Benchmark for LiMnF4 (P21/c)

Curie-Weiss temperature
- calculated, r2SCAN+U: 8.9 K
- lab: -10 K (approximate value, sample not quite pure)